DFT results

Crystal  Space group  System  Functional  Remark  Electronic density of states near the Fermi level (within about 0.2 eV) [states/eV per atom]
Au2InSb  P4/mmm, no. 123  (1 1 0) surface plane, thickness t = 5.6 Å  HISS  doubtful  0.369